Computed values

r2SCAN gives Zr2Mn3Fe (C2) a V/N of 15.9 Å³/atom.

r2SCAN predicts that Re5Nd12C15 (P-62m) has a bulk modulus of 121 GPa.

r²SCAN+U gives Ti4CeCa3O12 (Pm) a Fermi-level spin polarization of -98 %.

r2SCAN gives AuIrSr4 (P4/mmm) an optical absorption per unit volume of a small spherical particle in water between 400 and 700 nm of 39 μm²/μm³ and an optical absorption per unit volume of a small spherical particle in water between 700 and 1350 nm of 5.9 μm²/μm³.

r2SCAN gives Pd2MgSc (Fm-3m) an elastic constant C11 of 141 GPa, an elastic constant C12 of 97.8 GPa and an elastic constant C44 of 46.5 GPa.

r²SCAN+rVV10 predicts that UCaTl2Se4 (P2/m) has a density of states effective mass for electrons of 1.6 m_e, a 300 K effective density of conduction-band states NC of 4.8e+19 cm^-3, a ΔE to next CB (same spin) of 0.15 eV, an opposite-spin CB edge relative to the overall CB minimum of 0.84 eV, a mh* of 1.8 m_e and a hole density-of-states effective mass of 2.0 m_e.

r²SCAN+rVV10 shifted to the HSE06 gap predicts that AgLaTeSe (P21/c) has a theoretical onset–gap separation (E_onset − E_gap) of 0.08 eV, a direct absorption onset at α = 10 μm⁻¹ of 2.30 eV, an α at 589 nm (direct transitions only) of 3.9 per μm and an ideal PCE at 0.5 μm absorber thickness (direct transitions only) of 29.5 %.

r²SCAN+U gives Ce2SiO4Se (Pbcm) an elastic constant C44 of 51.6 GPa, an elastic constant C55 of 45.0 GPa and an elastic constant C66 of 45.6 GPa.

r2SCAN gives Ga2MgS4 (C2/c) a m* of holes at 4° from the c-axis of 1.3 m_e, a mh at 4° to the (100) plane normal of 14 m_e and a hole eff. mass (b direction) of 20 m_e.

r²SCAN+rVV10 predicts that UPb2Tl3Te6 (C2/m) has an electron m* (∥ b) of 2.0 m_e, an electron effective mass along the a axis of 3.4 m_e and a conduction-band effective mass normal to the (001) plane of 31 m_e.

r²SCAN+U+rVV10 predicts that MnHClF2 (P21/m) has an energy above the convex hull of 49 meV per atom and a density ρ of 3.23 g/cm3.

r2SCAN gives Pr2SbO5F (P21/c) an energy offset between the first and second valence bands of 0.00 eV.

r2SCAN gives La2Ru4IrB4 (Fmmm) a V/N of 14.4 Å³/atom.

r2SCAN predicts that La2Pd3Ge5 (Ibam) has a Ge 4s orbital occupancy per atom of 1.4, a band center ε_4s − EF of occupied Ge states of -8.82 eV, a Ge 4p orbital occupancy per atom of 2.7 and a band center ε_4p − EF of occupied Ge states of -3.38 eV.

r2SCAN gives AgAsF7 (Imma) a pressure coefficient of the band gap dE_g/dP of 12.2 meV/GPa, a theoretical change in band gap per unit volumetric strain of -0.10 eV, a theoretical hydrostatic deformation potential of the lowest direct gap (dE/d ln V) of -0.26 eV, a normalized volume derivative of the magnetic moment, (V/M)(dM/dV) of -0.28 and a bulk modulus of 7.8 GPa.

r2SCAN gives AuBaGe (P213) (remark: metallic, and in good metals electrons carry most of the heat) a ratio of bulk to shear moduli (K/G) of 2.79, a longitudinal speed of sound of 3.21 km/s, a shear-wave speed cs of 1.58 km/s, an average sound speed v_avg of 1.78 km/s, a Debye characteristic temperature of 175 K and a minimum lattice thermal conductivity of 0.39 W/(m·K).

r²SCAN shifted to the HSE06 gap predicts that W4AlSe8 (F-43m) has a long-wavelength refractive index of 3.34, a high-frequency dielectric constant of 11.2, an index of refraction n for 589 nm light of 3.76, a direct absorption onset at α = 1 μm⁻¹ of 1.05 eV, a theoretical onset–gap separation (E_onset − E_gap) of 0.17 eV and a direct absorption onset at α = 10 μm⁻¹ of 1.31 eV.

r2SCAN gives Ag3La2 (Fdd2) a spectral width of the indefinite-permittivity range of 0.00 eV and a mean ε2 over 800–2500 nm (interband only, no Drude term) of 47.

r2SCAN gives Cu2Pd3Mn (P-3m1) an orbital-resolved DOS at EF for Mn 3d (eV⁻¹ per Mn atom) of 0.13, an orbital-resolved DOS at EF for Pd 4d (eV⁻¹ per Pd atom) of 0.13 and an orbital-resolved DOS at EF for Cu 3d (eV⁻¹ per Cu atom) of 0.14.

r2SCAN predicts that AlGa5Ti4 (P4/m) has an average atomic basin volume of titanium from Bader analysis of 11.8 Å³, an average atomic basin volume of gallium from Bader analysis of 18.6 Å³ and an average atomic basin volume of aluminum from Bader analysis of 13.8 Å³.

r²SCAN+rVV10 shifted to the HSE06 gap predicts that Rb2PdI2Br2 (Pmm2) has a refractive index for 589 nm light polarised parallel to the a-axis of 1.72, an index of refraction along b at a wavelength of 589 nm of 2.15 and a refractive index along the c axis at 589 nm of 2.11.

r²SCAN+U gives Mn5SbP6O24 (P1) an enthalpy of formation of -2.28 eV/atom.

r2SCAN predicts that NaCl-type MnN has a Drude plasma energy ħΩ_p of 6.20 eV, a root-mean-square Fermi velocity of 6.64 ×10⁵ m/s and an electrical resistivity times electron MFP of 8.79 ×10⁻¹⁶ Ω m².

r²SCAN+rVV10 gives IrAgBi6 (C2/m) a shortest Ir–Bi distance of 2.72 Å and a shortest Ag–Bi distance of 2.84 Å.